First-principles data

[r²SCAN with semicore states] non-crystalline In-Ga oxide of metal composition In:Ga = 1:5, O atom (bonded to 2 Ga at 1.79 Å), melt-quench model no. 3, without defects (remark: such values missed their lab check; a learned potential made the glass): nuclear quadrupole coupling constant C_Q of ¹⁷O = 5.45 MHz
[r2SCAN] amorphous In-Zn oxide (In:Zn = 5:1), O atom (bonded to 4 In; 2.99 Å from the defect) at an O vacancy holding one H (charge -1; as H on metal; the missing O was bonded to 4 In; nearest metals In at 1.9 Å, In at 2.0 Å, In at 2.3 Å, In at 2.9 Å and Zn at 3.7 Å) (remark: such values missed their lab check; a learned potential made the glass; it may ionize in a larger cell; metals trap two of the electrons, and in HSE06 such forms are almost never as stable as charge +1): nuclear quadrupole coupling constant C_Q of ¹⁷O = -2.18 MHz, quadrupolar asymmetry parameter η_Q = 0.24
[LAK on r²SCAN geometries] non-crystalline Ga-Zn oxide of metal composition Ga:Zn = 1:1, O atom (bonded to 3 Ga; 2.88 Å from the defect) at an O vacancy (charge 0; the missing O was bonded to 1 Ga and 2 Zn; nearest metals Ga at 1.4 Å, Zn at 1.5 Å, Zn at 1.8 Å, Ga at 3.3 Å and Ga at 3.4 Å) (remark: such values missed their lab check; a learned potential made the glass): nuclear quadrupole coupling constant C_Q of ¹⁷O = 5.26 MHz
[LAK on r²SCAN geometries] amorphous 1:4:1 indium-gallium-zinc oxide, O atom (bonded to 1 In, 2 Ga and 1 Zn; to 1 In and 2 Ga without the defect; 3.41 Å from the defect) at an O vacancy (charge 0; the missing O was bonded to 1 Ga and 2 Zn; nearest metals Zn at 1.5 Å, Ga at 1.7 Å, Zn at 1.9 Å, Ga at 3.2 Å and In at 3.6 Å) (remark: such values missed their lab check; a learned potential made the glass; includes a lasting rearrangement of the glass): nuclear quadrupole coupling constant C_Q of ¹⁷O = 3.79 MHz
[r2SCAN] Ga2O3 in the amorphous phase, O atom (bonded to 3 Ga; 3.91 Å from the defect) at an O vacancy holding one H (charge +1; as H on metal; the missing O was bonded to 3 Ga; nearest metals Ga at 1.7 Å, Ga at 1.9 Å, Ga at 2.3 Å, Ga at 3.0 Å and Ga at 3.7 Å) (remark: such values missed their lab check; a learned potential made the glass): nuclear quadrupole coupling constant C_Q of ¹⁷O = 4.71 MHz, quadrupolar asymmetry parameter η_Q = 0.64
[LAK on r²SCAN geometries] amorphous 4:1:1 indium-gallium-zinc oxide, O atom (bonded to 3 In and 1 Ga; 2.52 Å from the defect) at interstitial H (charge -1; as a hydroxyl; nearest metals Zn at 2.3 Å, In at 2.6 Å, In at 2.6 Å, Zn at 2.9 Å and In at 3.0 Å) (remark: such values missed their lab check; a learned potential made the glass; it may ionize in a larger cell; metals trap two of the electrons, and in HSE06 such forms are almost never as stable as charge +1; the sign means little, as η is near 1): nuclear quadrupole coupling constant C_Q of ¹⁷O = -2.70 MHz
[r2SCAN] amorphous In-Ga-Zn oxide (In:Ga:Zn = 3:2:1), O atom (bonded to 1 In, 1 Ga and 1 Zn; 3.25 Å from the defect) at an O vacancy (charge 0; the missing O was bonded to 3 In and 1 Zn; nearest metals In at 1.9 Å, Zn at 1.9 Å, In at 2.1 Å, In at 3.2 Å and Zn at 3.5 Å) (remark: such values missed their lab check; a learned potential made the glass; it may ionize in a larger cell): nuclear quadrupole coupling constant C_Q of ¹⁷O = 3.42 MHz, quadrupolar asymmetry parameter η_Q = 0.74
[LAK on r²SCAN geometries] amorphous 2:1:2 indium-gallium-zinc oxide, O atom (bonded to 3 In and 1 Ga at 2.01 to 2.23 Å), melt-quench model no. 6, without defects (remark: such values missed their lab check; a learned potential made the glass): nuclear quadrupole coupling constant C_Q of ¹⁷O = 1.78 MHz
[LAK on r²SCAN geometries] amorphous In2O3, O atom (bonded to 4 In at 2.07 to 2.21 Å), defect-free, quenched sample 6 (remark: such values missed their lab check; a learned potential made the glass): nuclear quadrupole coupling constant C_Q of ¹⁷O = 0.97 MHz
[LAK on r²SCAN geometries] non-crystalline In-Zn oxide of metal composition In:Zn = 2:1, O atom (bonded to 1 In and 2 Zn at 1.90 to 2.19 Å), melt-quench model no. 7, without defects (remark: such values missed their lab check; a learned potential made the glass): nuclear quadrupole coupling constant C_Q of ¹⁷O = -1.86 MHz
[r2SCAN] InGaZnO4 in a low-density amorphous state at 5.53 g/cm³, O atom (bonded to 2 In, 1 Ga and 1 Zn; 3.79 Å from the defect) at interstitial H (charge +1; as a hydroxyl; nearest metals In at 2.5 Å, In at 2.6 Å, Ga at 2.9 Å, In at 3.2 Å and In at 3.5 Å) (remark: such values missed their lab check; a learned potential made the glass): nuclear quadrupole coupling constant C_Q of ¹⁷O = 1.96 MHz, quadrupolar asymmetry parameter η_Q = 0.84
[r2SCAN] amorphous In-Ga oxide (In:Ga = 1:2), O atom (bonded to 2 In and 1 Ga; 2.65 Å from the defect) at an O vacancy holding one H (charge -1; as H on metal; the missing O was bonded to 1 In and 3 Ga; nearest metals Ga at 1.4 Å, Ga at 2.0 Å, Ga at 2.3 Å, In at 3.1 Å and Ga at 3.3 Å) (remark: such values missed their lab check; a learned potential made the glass; metals trap two of the electrons, and in HSE06 such forms are almost never as stable as charge +1): nuclear quadrupole coupling constant C_Q of ¹⁷O = -3.98 MHz, quadrupolar asymmetry parameter η_Q = 0.64
[r2SCAN] non-crystalline Ga-Zn oxide of metal composition Ga:Zn = 1:2, O atom (of a hydroxyl; neighbours Ga at 1.94 Å (which has 5 O), Ga at 2.03 Å (6 O), Zn at 2.10 Å (4 O); H at 0.973 Å; 0.97 Å from the defect) at interstitial H (charge +1; as a hydroxyl; nearest metals Ga at 2.5 Å, Zn at 2.6 Å, Zn at 2.7 Å, Ga at 2.8 Å and Zn at 3.0 Å) (remark: such values missed their lab check; a learned potential made the glass; includes a lasting rearrangement of the glass): nuclear quadrupole coupling constant C_Q of ¹⁷O = -6.92 MHz, quadrupolar asymmetry parameter η_Q = 0.44
[HSE06 on r²SCAN geometries] non-crystalline Ga-Zn oxide of metal composition Ga:Zn = 5:1, O atom (bonded to 3 Ga; 2.91 Å from the defect) at interstitial H (charge -1; as a hydroxyl; nearest metals Ga at 2.4 Å, Ga at 2.5 Å, Ga at 2.8 Å, Ga at 3.0 Å and Ga at 3.2 Å) (remark: such values missed their lab check; a learned potential made the glass; metals trap two of the electrons; includes a lasting rearrangement of the glass): nuclear quadrupole coupling constant C_Q of ¹⁷O = 5.56 MHz
[r2SCAN] non-crystalline Ga-Zn oxide of metal composition Ga:Zn = 1:5, O atom (bonded to 4 Zn; 3.57 Å from the defect) at an O vacancy (charge +2; the missing O was bonded to 1 Ga and 3 Zn; nearest metals Zn at 2.3 Å, Zn at 2.4 Å, Zn at 2.5 Å, Ga at 3.1 Å and Zn at 3.4 Å) (remark: such values missed their lab check; a learned potential made the glass; includes a lasting rearrangement of the glass): nuclear quadrupole coupling constant C_Q of ¹⁷O = 1.66 MHz, quadrupolar asymmetry parameter η_Q = 0.77
[r2SCAN] amorphous In-Ga-Zn oxide (In:Ga:Zn = 3:1:1), O atom (bonded to 3 In; 2.91 Å from the defect) at an O vacancy (charge 0; the missing O was bonded to 4 In; nearest metals In at 1.9 Å, In at 2.3 Å, In at 2.6 Å, In at 2.6 Å and In at 2.8 Å) (remark: such values missed their lab check; a learned potential made the glass; it may ionize in a larger cell): nuclear quadrupole coupling constant C_Q of ¹⁷O = 6.23 MHz, quadrupolar asymmetry parameter η_Q = 0.39
[LAK on r²SCAN geometries] amorphous Ga-Zn oxide (Ga:Zn = 2:1), O atom (bonded to 3 Ga; 2.73 Å from the defect) at an O vacancy holding one H (charge +1; as H on metal; the missing O was bonded to 3 Ga; nearest metals Ga at 1.7 Å, Ga at 2.1 Å, Ga at 3.0 Å, Ga at 3.0 Å and Zn at 3.1 Å) (remark: such values missed their lab check; a learned potential made the glass): nuclear quadrupole coupling constant C_Q of ¹⁷O = 5.44 MHz
[LAK on r²SCAN geometries] non-crystalline In-Ga oxide of metal composition In:Ga = 2:1, O atom (bonded to 1 In and 2 Ga; 3.93 Å from the defect) at an O vacancy holding two H (charge +2; as one H on metal and a hydroxyl; the missing O was bonded to 2 In and 1 Ga; nearest metals Ga at 1.9 Å, In at 2.2 Å, In at 2.2 Å, In at 3.4 Å and In at 3.7 Å) (remark: such values missed their lab check; a learned potential made the glass): nuclear quadrupole coupling constant C_Q of ¹⁷O = 5.81 MHz
[HSE06 on r²SCAN geometries] amorphous 2:3:1 indium-gallium-zinc oxide, O atom (bonded to 1 In, 1 Ga and 2 Zn; 3.73 Å from the defect) at an O vacancy holding one H (charge +1; as H on metal; the missing O was bonded to 1 In, 2 Ga and 1 Zn; nearest metals Ga at 1.8 Å, Zn at 2.2 Å, In at 2.4 Å, Ga at 3.1 Å and Zn at 3.5 Å) (remark: such values missed their lab check; a learned potential made the glass; includes a lasting rearrangement of the glass): nuclear quadrupole coupling constant C_Q of ¹⁷O = -0.64 MHz
[r2SCAN] amorphous 3:1:2 indium-gallium-zinc oxide, O atom (bonded to 2 In and 1 Ga; 3.80 Å from the defect) at an O vacancy with one H 4.0 Å away (charge -1; as H on metal; the missing O was bonded to 2 In and 2 Zn; the metals nearest to the vacant site are In at 1.3 Å, In at 1.7 Å, In at 2.8 Å, Zn at 3.8 Å and Ga at 3.8 Å) (remark: such values missed their lab check; a learned potential made the glass; metals trap two of the electrons, and in HSE06 such forms are almost never as stable as charge +1): nuclear quadrupole coupling constant C_Q of ¹⁷O = 4.77 MHz, quadrupolar asymmetry parameter η_Q = 0.41
[r2SCAN] non-crystalline In-Zn oxide of metal composition In:Zn = 1:3, O atom (bonded to 4 Zn; 2.14 Å from the defect) at interstitial H (charge -1; as H on metal; nearest metals Zn at 1.5 Å, Zn at 1.8 Å, Zn at 2.1 Å, Zn at 2.7 Å and Zn at 3.1 Å) (remark: such values missed their lab check; a learned potential made the glass; usually not the lowest form at this charge): nuclear quadrupole coupling constant C_Q of ¹⁷O = -1.90 MHz, quadrupolar asymmetry parameter η_Q = 0.69
[r2SCAN] amorphous 10:1:1 indium-gallium-zinc oxide, O atom (bonded to 4 In; 3.58 Å from the defect) at interstitial H (charge +1; as a hydroxyl; nearest metals In at 2.8 Å, In at 2.9 Å, In at 2.9 Å, In at 3.0 Å and In at 3.0 Å) (remark: such values missed their lab check; a learned potential made the glass; includes a lasting rearrangement of the glass): nuclear quadrupole coupling constant C_Q of ¹⁷O = 2.33 MHz, quadrupolar asymmetry parameter η_Q = 0.58
[r²SCAN with semicore states] non-crystalline In-Zn oxide of metal composition In:Zn = 1:2, O atom (bonded to 2 In and 2 Zn at 1.90 to 2.31 Å), melt-quench model no. 6, without defects (remark: such values missed their lab check; a learned potential made the glass): nuclear quadrupole coupling constant C_Q of ¹⁷O = -2.12 MHz
[r²SCAN with semicore states] amorphous In-Ga oxide (In:Ga = 1:1), O atom (bonded to 3 In and 1 Ga at 2.08 to 2.25 Å), defect-free, quenched sample 6 (remark: such values missed their lab check; a learned potential made the glass; the sign means little, as η is near 1): nuclear quadrupole coupling constant C_Q of ¹⁷O = -1.57 MHz